Calculated properties

PBEsol on r²SCAN+rVV10 geometries gives an unsupported (011) nanosheet comprising 8 cationic layers of orthorhombic Pca21-ZrO2 (top and bottom surfaces each with 3 adsorbed NH3 per 38 Å² cell, polar direction c) (remark: not checked against measurements; includes the effect of the field from its faces' net charge; it may have no barrier to the lower form; only metastable) a slab energy in excess of the bulk crystal and free NH3 at 0 K, divided by the total area of both surfaces of 0.385 J m-2 and a ΔE vs. bulk m-phase (P21/c) and free NH3 at 0 K of 166.0 meV per cation.
ωB97M-V//ωB97X-D3(BJ) predicts that gaseous GeF2 (name: difluorogermylene) (remark: not checked against measurements) has an IP_ad of 11.54 eV, a vertical electron affinity of 0.52 eV, an adiabatic electron affinity (EA_a) of 0.71 eV and a vertical electron detachment energy of the anion of 0.86 eV.
r²SCAN+rVV10 predicts that a substrate-free ultrathin film of anatase-type TiO2 (parent space group I41/amd, (101) orientation, 4 cation layers) ((2×1) surface cell of 39 Å², 4 H2O adsorbed per side) (remark: not checked against measurements; some molecules are loosely bound and turn easily; sensitive to the arrangement of H; the k-mesh can miss a band edge) has an average bulk-based EA of the two surfaces of 5.07 eV.
PBE0-D3(BJ) on r²SCAN+rVV10 geometries gives one He atom in BPSG oxide with atomic ratios B/Si = 3/14 and P/Si = 2/14 (simulation cell Si28B6P4O75) (remark: not checked against measurements; the glass is a bond-switching model) a dissolution energy at the most favourable site (referenced to the free gas, negative for binding, 5-cell median) of -0.05 eV.
transition-state theory on r²SCAN+rVV10 gives the etch step *Al + *OH + HCl(g) → *Al-Cl + H2O(g) (HCl turning OH into H2O; once the site has reacted with 1 HCl) on clean α-Al2O3(0001) surface (surface area of 1.37 nm² per cell) (remark: not checked against measurements; a barrierless path may exist; the barrier may be largely the molecule's release from another site; the products lie above the transition state) a log10 of the rate of passing over the activation barrier in s⁻¹ per available site, gas reactant at 1 Torr, 600 °C of 3.9, a log10 k_ads→TS (s⁻¹) at 25 °C, adsorbed state as reactant of 2.4, a log10 k_ads→TS (s⁻¹) at 250 °C, adsorbed state as reactant of 6.7 and a log10 k_ads→TS (s⁻¹) at 600 °C, adsorbed state as reactant of 9.0.
ωB97M-V//r²SCAN+rVV10 gives the reaction NH2* + pyrrole → NC4H4* + NH3 on a-Si3N4 with 4.3 NH2/nm² and 4.3 NH/nm² (A = 1.16 nm² per cell) (remark: r2SCAN+rVV10 missed its lab check on barriers; its edge-sharing tetrahedra may be unusually reactive; one patch of a glass that a learned potential made; the slab has a lower form) an activation barrier relative to the adsorbed state of 1.60 eV and a transition-state energy referenced to the reactants at infinite separation of 0.80 eV.
B2GP-PLYP-D3(BJ)//ωB97X-D3(BJ) gives the gas-phase ion-pair formation e⁻ + ZrCl2(OMe)2 → ZrCl(OMe)2⁺ + Cl⁻ + e⁻ (remark: not checked against measurements) a thermochemical onset at 0 K of 8.04 eV.
B3LYP-D4/C-PCM gives the first transition state in the wet etching of Ta2O5 by F⁻(aq), modeled as Ta-O bond breaking in the TaO(OH)2-OTaO(OH)2 cluster (3 further explicit waters, etchant at 1 mol/L, a path on which the metal first binds the new group; at this point: Ta-F forms) a distance between the central Ta and the leaving O of 1.930 Å, an absolute value of the imaginary frequency of 95 1/cm, an interatomic distance r(Ta-F) for the developing bond of 2.867 Å and an entering group–reaction centre–leaving group angle of 75 °.
r²SCAN+rVV10 predicts that a surface Zn atom (bonded to 4 O; 1.8 Å below the surface's top heavy atom; one of 2 alike) of non-crystalline InGaZnO4 carrying 6.9 OH per nm² of surface (remark: one small patch, and a learned potential made the glass; the surface is metastable, as it has a lower form) has a shortest Zn–O bond of 1.89 Å and a maximum Zn–O bond length of 2.12 Å.
B2GP-PLYP-D3(BJ)//ωB97X-D3(BJ) gives the gas-phase electron-impact dissociative ionization e + HfCl2Br2 → HfClBr2⁺ + Cl + 2e (remark: not checked against measurements) a thermochemical onset at 0 K of 12.85 eV.
ωB97M-V/C-PCM//B3LYP-D4 predicts that the aqueous cleavage of the Si-Si bond of Si(SiH3)(PH2)(OH)-SiH3 (a cluster model of silicon with phosphorus) by water (microsolvated by 3 additional waters, in pure water, associative channel) (remark: this method missed its lab check; the change with temperature is unreliable) has a log10 of the Eyring rate constant per bond (s⁻¹) in pure water at 80 °C of -6.0 and a log10 of the Eyring rate constant per bond (s⁻¹) in pure water at 160 °C of -4.2.
transition-state theory on rev-vdW-DF2//r²SCAN+rVV10 gives tricarbonyl(1,3-cyclohexadiene)ruthenium adsorbed on a full inhibitor layer of butylphosphonic acid (bound by BuPO3H2 + OH* → PC4H10O3* + H2O; 3.4 per nm²), less one molecule per cell, on non-crystalline SiO2 with 4.1 surface OH groups per square nanometer (A = 1.45 nm² per cell) (remark: not checked against measurements; one patch of a glass that a learned potential made; the slab has a lower form; with estimated vibrations) an Arrhenius activation energy of molecular desorption at 250 °C of 0.61 eV, a decadic logarithm of the molecular desorption rate constant in s⁻¹ at 150 °C of 10.8, a decadic logarithm of the molecular desorption rate constant in s⁻¹ at 250 °C of 12.2 and a decadic logarithm of the molecular desorption rate constant in s⁻¹ at 350 °C of 13.1.
r²SCAN+rVV10//rev-vdW-DF2 predicts that CH3C(CH2)OH* dissociation to CH3C(CH)OH* + H* at the (211) surface of iridium (remark: not checked against measurements) has an energy of reaction with all species adsorbed separately of -0.39 eV.
r²SCAN+rVV10 predicts that a freestanding (-111)-oriented monoclinic Hf0.5Zr0.5O2 (P21/c) thin film with a thickness of 5 cation layers (alternating planes of hafnium and zirconium, subjected to a biaxial strain of +3%, pristine surfaces) (remark: not checked against measurements) has a bulk stress σ_xx at the same strain (x along the 6.93 Å in-plane cell edge, tension positive) of 9.50 GPa, an in-plane σ_bulk perpendicular to the 6.93 Å cell edge at the same strain (σ > 0 in tension) of 11.53 GPa, a bulk shear stress magnitude τ at the same strain (in-plane, along the 6.93 Å cell edge) of 1.39 GPa, a surface stress σ_s parallel to the 6.93 Å side of the cell (+ tensile, − compressive) of 4.26 N/m, a surface stress σ_s perpendicular to the 6.93 Å cell vector (negative if compressive) of 2.29 N/m and an absolute in-plane shear surface stress parallel to the 6.93 Å cell edge of 0.03 N/m.
RPBE-D3//r²SCAN+rVV10 predicts that WF6 adsorbed on aminated monoclinic HfO2(001), with 3.8 bridging NH2 and 3.8 bridging OH per nm² (coverage 0.95 per nm², reacted: split into WNH2F5 (with NH2 from the surface, on Hf and O) and F (on Hf), 1 W-F bond opened) (remark: not checked against measurements; the surface is metastable, as it has a lower form; other products may be lower) has a reactive chemisorption energy, gas-phase reference (negative = exothermic) of -1.11 eV.
rev-vdW-DF2//r²SCAN+rVV10 predicts that the reaction Hacac → acac* + H* (by O-H scission, opening one of the surface's Si-Si bonds; Hacac = acetylacetone (enol)) on H-capped silicon (100)-(2×1) surface, one H on each atom of the dimers (A = 1.18 nm² per cell) (remark: r2SCAN+rVV10 missed its lab check on barriers; the saddle may be that of another motion) has an activation barrier relative to the adsorbed state of 1.25 eV and a transition-state energy referenced to the reactants at infinite separation of 0.89 eV.
PBE0-D3(BJ)//ωB97X-D3(BJ) gives gaseous Fe(O2CH)2 (name: bis(formato)iron) (remark: not checked against measurements; the double hybrid and the other functionals disagree) a vertical electron affinity of 0.46 eV.
r²SCAN ΔSCF predicts that an O atom (bonded to 4 Hf at 2.07 to 2.36 Å; 5.0 Å into the monoclinic HfO2(001) from the electrode's outer plane) in a stack of monoclinic HfO2(001) slab confined between the (001) faces of two TaC electrodes (remark: atoms' shifts narrowly missed their lab check; one small model of the interface; the oxide's binding energies are probably too high) has an O 1s core-electron binding energy (CEBE) from the Fermi level, with one-line calibration to experiment of 531.95 eV.
harmonic transition-state theory on optB88-vdW//rev-vdW-DF2 predicts that the reaction SiCl3I* → SiCl2I* + Cl* on Si-terminated C49-TiSi2(021) (axes a < c < b) (remark: the same calculation in rev-vdW-DF2 missed its lab check on barriers; the surface itself rearranges; a bond is so stretched that an adsorbate may be little more than its pieces) has a base-10 logarithm of the per-site reverse rate constant in s⁻¹ at 300 °C and unit coverages of -2.6.
RPBE + defect scattering theory predicts that off-center Cl on the Cu site in CuAl (#12) (Cu 2a site, β = 125°) (remark: not checked against measurements) has an orientationally averaged specific residual resistivity (dilute limit) of 16.7 μΩ cm per at.%.
DFT (LDA) gives P42/nmc-phase ZrO2 whose cation sites are 12.5% Sc and whose anion sites are 6.25% F (σ = 0, single SQS configuration, Zr28Sc4O60F4) (remark: not checked against measurements) an average high-frequency dielectric constant ε_∞ of 5.36.
HSE06+D3(BJ)//r²SCAN+rVV10 predicts that a supported Ru_6 cluster on bare AlN(10-10) (not reacted with the substrate) (remark: the same calculation in r2SCAN+rVV10 missed its lab check; a larger cell may hold a lower, longer shape; the program warned about an electronic state; the flat form isn't level) has an energy of the heaped or upright form less the flat-lying form of 0.98 eV.
r²SCAN+rVV10//rev-vdW-DF2 gives the reaction CHOH* → HCO* + H* on Mo(321) (remark: not checked against measurements) an energy of reaction with all species adsorbed separately of -1.71 eV.
ωB97M-V/SMD//B3LYP-D4 gives the second intermediate in the aqueous cleavage of the Si-N bond of SiF3-NHSiH3 (a cluster model of silicon nitride) by NH2OH (by its O) (3 further explicit waters, etchant at 1 mol/L, associative path; at this point: adduct) a Wiberg bond index (WBI) for the Si-N bond to the departing group of 0.78, an IAO-derived charge of the silicon center of 1.95 e, a partial charge on the leaving nitrogen from intrinsic atomic orbital analysis of -1.20 e and a Wiberg bond index (WBI) for the new Si-O bond of 0.60.